{"compound": "Ti3Pt", "space_group": "Cmcm", "system": "lattice fixed to that of Hf3Pt", "method": "hybrid DFT (HSE06)", "calculated energy gap [eV]": 0.00, "lab value": "unstrained Ti3Pt (A15, Pm-3n): band gap 0 eV (a metal, no gap)"}
{"compound": "Mg4Pd6SnPb", "space_group": "C2/m", "method": "rev-vdW-DF2", "electronic DOS in a window of about ±0.4 eV centered on the Fermi energy [states/eV per atom]": 0.366}